H-terminated Si(001)-(2×1), band of the twist of GeH2 bonded to two Si (mixed with the wag of GeH2 bonded to two Si; one mode per cell) at the reacting site before the step H* + H* → H2(g) (with both atoms from the first of two neighbouring top atoms that aren't dimerised (SiH-H and GeH-H); each site atom also has an outer H), 2.4 nm² per periodic cell
functional: DFT (PBEsol)
harmonic wavenumber: 553 cm-1

quartz (SiO2) in P3_221, vacancy–hydrogen defect pair (V(O)–H(i)), charge -1, C1 symmetry, local vibrational mode: the 2nd highest of 2, in a phonon gap
functional: DFT (r2SCAN)
remark: its lab check passed, but had no case like this
harmonic wavenumber: 990 cm-1
harmonic wavenumber (¹⁸O in place of ¹⁶O at a nearby O): 970 cm-1